Simulation summary

With RPBE//r2SCAN+rVV10, we obtain for the reaction Si-N-H* + AlCl3 → Si-N-AlCl2* + HCl (next cycle's ligand exchange; following N-H* + SiCl4 → N-SiCl3* + HCl and then N-SiCl3* + NH3 → N-SiCl2(NH2)* + HCl and then N-SiCl2(NH2)* + NH3 → N-SiCl(NH2)2* + HCl and then N-SiCl(NH2)2* + NH3 → N-Si(NH2)3* + HCl; the grafted Si is bonded to one NH of the surface) on β-Si3N4(0001) with NH2 at 6.0 × 10¹⁴ cm⁻² and NH at 6.0 × 10¹⁴ cm⁻² (lateral cell size 1.50 nm²) (remark: not checked against measurements) a reactant adsorption energy (negative if bound) of -1.37 eV, a ΔE from infinitely separated reactants to infinitely separated products of -0.58 eV, an energy change on going from infinitely separated reactants to surface-bound products, before any desorb of -0.67 eV and an energy cost of releasing the product molecule from the surface into the gas phase of 0.09 eV. With r2SCAN-D4//ωB97X-D3(BJ), we obtain for the gas-phase protolysis Al(CH3)2Cl + CH3C(O)OH → Al(CH3C(O)O)(CH3)2 + HCl (remark: the same calculation in ωB97M-V missed its lab check on activation energies) a ΔH‡ (298 K, singlet path, vs. separated reactants) of -25.9 kJ mol⁻¹. Calculations on an N vacancy with added H and F near the interface of Si3N4 on the polar faces of GaN (1.2 Å deep in a-Si3N4 on Ga-face GaN (0001), interface 1) with TASK (remark: one site in one model; shallow levels aren't counted) yield a stable charge state q at EF = EV (GaN) of 3 e and a lowest-energy charge state with the Fermi level at the GaN CBM of 1 e. With RPBE, we obtain for a Ga dangling bond (backed by two As and one O) near the interface of Al2O3 on cation-terminated In0.5Ga0.5As(001) (0.5 Å into the In0.5Ga0.5As from interface 2, the lower cation-terminated (001) face of In0.5Ga0.5As against Al2O3, total charge 0, reaction: Ga• + HCl → Ga-Cl + H) (remark: one path at one site in one model; the dangling bond's spin starts on another atom; not checked against measurements) a reaction energy ΔEr with non-interacting reactants and non-interacting products of 1.32 eV. With optB88-vdW on rev-vdW-DF2 geometries, we obtain for an ordered monolayer of the silanetriol C12H28O3Si (O-H* + R-Si(OH)3 → O-Si(OH)2R* + H2O, R = dodecyl) on hydroxylated m-HfO2(-111) with 2.3 μ1-OH and 2.3 bridging OH per nm² (remark: this kind of calculation missed its lab check; the silanes aren't cross-linked; at one density or more, protons moved, so the layer isn't quite the equation's product; at one density or more, includes a rearrangement of the surface) a surface density that minimises the energy per molecule, of the two values 2.29 and 4.58 of 2.29 molecules/nm². Calculations on a Ga atom (bonded to 5 O at 1.90 to 2.04 Å; 2.2 Å from the defect's centre; 2.3 Å into the β-Ga2O3 from the interface) at an O vacancy (charge +2; 0.8 Å into the β-Ga2O3 from the interface) in a stack of amorphous Al2O3 on β-Ga2O3(-201) with r2SCAN ΔSCF on HSE06 geometries (remark: atoms' shifts narrowly missed their lab check; one small model of the interface; the glass has partly ordered; includes a wider rearrangement of the stack) yield a shift in Ga 2p binding energy relative to the average Ga 2p line in pristine β-Ga2O3 of 0.85 eV. With r2SCAN+rVV10, we obtain for one N2 molecule in amorphous GeSe2 (at one cell's lowest site, centred 3.61 Å from the nearest atom of the undisturbed glass, closest contact N to Se 3.53 Å, at rest) (remark: a learned potential made the glass) a highest harmonic vibrational wavenumber of the guest in the rigid glass of 2480 1/cm, a 2nd largest harmonic wavenumber of the guest species with the host immobilized of 130 1/cm, a 3rd highest harmonic frequency of the guest (host atoms fixed) of 100 1/cm, a guest harm. vib. freq. (4th highest, glass fixed) of 90 1/cm, a guest harm. vib. freq. (5th highest, glass fixed) of 60 1/cm and a guest harm. vib. freq. (6th highest, glass fixed) of 40 1/cm. Calculations on an α-In2Se3-type monolayer of GaInSe3 (Se-Ga-Se-In-Se from the bottom) (polar initial geometry, 4-coordinated metal lower and 6-coordinated metal upper, then relaxed) with LDA (remark: not checked against measurements) yield a vacuum-aligned VBM (upper-side vacuum) of -6.291 eV and a conduction-band minimum (CBM) measured from the upper-surface vacuum level of -5.910 eV. With r2SCAN, we obtain for boron interstitial migration in hexagonal WC [P-6m2] (kick-out of C by B, highest saddle point for 3D diffusion, B coordinated by 2 C and 2 W) a QTAIM atomic charge q(B) of 0.58 e and a B Bader volume of 4.6 Å³. Calculations on a 2-atom Pd cluster on Ti(0001) (lowest form found, unreacted with the surface) with RPBE (remark: the same calculation in r2SCAN+rVV10 missed its lab check; the slab's magnetism may be an artefact) yield a per-atom dissociation energy of the supported cluster into isolated adatoms of 0.03 eV, an E_(N−1) + E1 − EN (adsorbed clusters and isolated adatom) of 0.06 eV and a binding energy per atom relative to free atoms (positive = bound) of 4.26 eV. With PBEsol on HSE06 geometries, we obtain for Cl on O's site next to F on O's site in monoclinic ZrO2 [P21/c] (charge +1, spin 1/2, on the O site with 3 Zr at a mean 2.09 Å and the O site with 3 Zr at a mean 2.09 Å, about C1 symmetry, nucleus: Zr with 5 O at 2.11 to 2.21 Å, 1 F at 2.30 Å and 1 Cl at 2.45 Å, with the most spin) (remark: not checked against measurements) a ⁹¹Zr nuclear quadrupole coupling constant (NQCC) of -41.7 MHz. Calculations on an O atom (neighbours Ga at 1.89 Å (which has 5 O), Ga at 1.98 Å (5 O), In at 2.12 Å (5 O)) in amorphous In-Ga oxide (In:Ga = 2:1) (defect-free, quenched sample 6, 1 eV broadening, energy scale calibrated to ZnO's measured peak) with LAK with a full core hole on r2SCAN geometries (remark: such values missed their lab check; a learned potential made the glass) yield a leading-edge position of the O K-edge XAS at σ_abs = 0.25 Mb of 532.29 eV, an O K-edge XAS centroid (528–548 eV) of 538.63 eV, a position of the 1st of 3 absorption peaks at the O K edge of 534.0 eV, an O K-edge absorption peak energy (2nd of 3 peaks) of 538.1 eV and an O K-edge absorption peak energy (3rd of 3 peaks) of 547.3 eV.